Simulation summary

hydroxylated α-cristobalite SiO<sub>2</sub>(101) (4.9 OH/nm², as single silanols) with 1.2 HF/nm² added, recoil ejection of H2O from the surface, H<sub>2</sub>O with no covalent bonds to the surface and its H 0.12 Å below the highest atom, kicked as a whole along the outward normal with 0.8522 eV, 1.63 nm² cell, 0 K, single trajectory by r²SCAN molecular dynamics (remark: may be off, as the trajectory didn't conserve energy well) => maximum magnitude of the restoring force acting on the outgoing H<sub>2</sub>O 0.42 eV/Å, outward z-displacement of H<sub>2</sub>O at the point of maximum force 0.81 Å, polar angle of the H<sub>2</sub>O flight direction upon escape from the surface 15 deg, in-plane centre-of-mass kinetic energy of the H<sub>2</sub>O group as it comes free 0.01 eV, rotational and vibrational kinetic energy of H<sub>2</sub>O on leaving the surface 0.01 eV, slab kinetic energy at the moment of H<sub>2</sub>O escape 0.02 eV